Calculated properties

r²SCANh run on LiNbO3 (LN) (space group P21/c, no. 14) finished: calculated smallest direct gap = 4.719 eV; vs experimental value: LiNbO3 (R3c): smallest direct gap = 3.8 eV (single crystal, optical absorption)
HSE06@PBE run on Ga4Te2SeS (space group P3m1, no. 156) finished: calculated smallest direct gap = 0.530 eV
HSE06 run on In3Ga2AlN6 (indium gallium aluminum nitride) (space group P3m1, no. 156) finished: calculated smallest direct gap = 1.211 eV
GW (G0W0 from PBE) run on cubic GeTiO3 finished: calculated smallest direct gap = 3.341 eV